Computed values

| Crystal | System | Method | Remark | Shortest distance from the molecule's Si to an inhibitor's H [Å] | Height of the precursor's Si above the undisturbed layer's top heavy atom [Å] | Net Bader charge of the adsorbed molecule [e] |
|---|---|---|---|---|---|---|
| bare Mo(110) | bis(diethylamino)silane adsorbed on a full inhibitor layer of butanethiol (bound by BuSH → C4H9S* + ½ H2; 5.9 per nm²), less one molecule per cell,, 1.54 nm² cell | r2SCAN+rVV10 | - | 2.88 | 2.3 | 0.02 |
| bare TiN(100) | SiH2I2 adsorbed on a full inhibitor layer of butanethiol (bound by BuSH → C4H9S* + ½ H2; 5.6 per nm²), 1.78 nm² cell | r2SCAN+rVV10 | the reference layer relaxed to a lower form | 3.06 | 2.7 | 0.02 |